{"compound": "SnHfSiO6", "space_group": "P2", "method": "DFT-PBEsol", "remark": "doubtful: the cell and its end members may not have kept one structure", "enthalpy of mixing ΔH_mix from the C222 end members SnSi₂O₆ and SnHf₂O₆ [meV/atom]": -2.212}